Simulation summary

| crystal | symmetry | functional | remark | log10 of the free hole concentration in cm⁻³ at 300 K |
|---|---|---|---|---|
| MgTi2O2(PO4)2 | P21/c | py-sc-fermi, on r2SCAN's energies with HSE06's band edges | or less | 0.00 |